Q: What does DFT (r2SCAN) give for Pb₂Mn₂STe₃ (No. 12) (lattice fixed to that of Pb₂Cd₂STe₃)?
A: The maximum local spin moment is 4.504 Bohr magnetons.

Q: What does LDA+U give for CoB₂SnO₆ (No. 148)?
A: The maximum local spin moment is 2.663 Bohr magnetons.

Task: estimate the HSE06+D3 result for C₆H₁₄Cl₄CoAs₂ (No. 14).
Answer: maximum local spin moment 2.638 Bohr magnetons

Q: What does GAM give for CrNiF6 (R-3) (-3% biaxial strain in the (0001) plane)?
A: The maximum local spin moment is 2.341 Bohr magnetons, the total energy per atom referenced to zero strain is 4.721 meV/atom and the average of the two in-plane principal stresses (tension taken as positive) is -1.819 GPa.

Q: What does hybrid DFT (HSE06) give for Ba₂CrNbO₆ (No. 225) (-1.6% [111] uniaxial strain) (remark: not the ground state)?
A: The maximum local spin moment is 2.797 Bohr magnetons.

Q: What does PBEsol+SOC give for Cs₂NiF₄ (No. 139)?
A: The maximum local spin moment is 1.570 Bohr magnetons and the maximum absolute local orbital moment is 0.179 Bohr magnetons.

Task: estimate the PBEsol+SOC result for Y₂MnZrS₆ (No. 146) (collinear up-up-down state).
Answer: maximum local spin moment 4.144 Bohr magnetons, maximum absolute local orbital moment 0.004 Bohr magnetons and energy difference ΔE with respect to the FM-initialised solution -13.31 meV per Mn atom

Task: estimate the LDA+U result for CaMnO₃ (calcium manganese oxide) (No. 63).
Answer: maximum local spin moment 2.808 Bohr magnetons
Experimentally, CaMnO3 (perovskite, Pnma) has an ordered moment of 2.7 μB (for Mn, 97% of Mn as Mn4+).